First-principles data

[DFT-PBE] hexagonal V2WMoSe8 (P-6m2), same cell size and shape as V2WMoS8: electronic DOS in a window of about ±0.4 eV centered on the Fermi energy = 0.334 states/eV per atom, spin polarisation of the electronic states near the Fermi level = -13.89 %, max. atomic spin moment ms = 0.897 μB
[rSCAN] hexagonal tungsten mononitride (WN) (P63/mmc) (remark: doubtful: it includes the strain energy of another functional's geometry): ΔE relative to the WZ phase = -123.5 meV/atom
[PBE+D3(BJ)] WSSe (P-3m1), +3% biaxial strain in the (0001) plane: total (electronic + ionic) dielectric constant = 12.9
[WC] tetragonal CoNiGe4 (P4/nmm): electronic DOS in a window of about ±0.4 eV centered on the Fermi energy = 0.418 states/eV per atom
[DFT-PBE] monoclinic Tl2ZnZrS4 (C2/m), biaxially strained by +2% in the (001) plane: direction-averaged hole mass mh (harmonic mean) = 0.580 m_0, elastic strain energy = 3.705 meV/atom, mean in-plane stress (negative in compression) = 1.218 GPa
[DFT-PBEsol] cubic Ti2AlC4 (Fd-3m), at 9 GPa: electronic DOS in a window of about ±0.4 eV centered on the Fermi energy = 0.458 states/eV per atom
[GFN1-xTB (tight binding)] monoclinic SnSi4Ge5 (Cm): calculated band gap = 0.34 eV
[DFT-PBEsol] orthorhombic ZrTiSi2 (Pmn21): maximum distance from Zr to its first-shell neighbors = 2.920 Å
[DFT-r2SCAN] ScNbO4 (Cmmm), +2.4% shear strain between [100] and [001]: direction-averaged hole mass mh (harmonic mean) = 2.055 m_0, elastic strain energy = 2.810 meV/atom, shearing stress (τ) = 3.142 GPa
[DFT-PBE] Ni3Ga2Sn2 (Cm), -1% uniaxial strain along [100]: average volume per atom = 16.5 Å^3/atom
[DFT-r2SCAN] trigonal NbReS3Te (P3m1) (remark: doubtful: it includes the strain energy of another functional's geometry): formation energy = -0.66 eV per atom
[DFT-r2SCAN] cubic RbAgF3 (Pm-3m), +1% axial strain along [111] at fixed cross-section: calculated band gap = 0.00 eV
[DFT (LDA)] monoclinic In4GaP5 (Cm), biaxially strained by +1.5% in the (010) plane: maximum distance from In to its first-shell neighbors = 2.559 Å, εzz (z normal to the (010) plane) = -0.978 %
[PBE+D3(BJ)] β-gallium monoselenide: min. optical phonon freq. at Γ (imag. as negative) = 20.45 1/cm
[DFT-PBEsol] orthorhombic RuTiO4 (Cmmm): net magnetization = 0.18 Bohr magnetons per atom
[DFT-PBE] 2H-carborundum (P63mc), (0001)-plane biaxial strain: +1.5%, cell clamped out of plane: elastic strain energy = 8.242 meV/atom, mean in-plane stress (negative in compression) = 8.334 GPa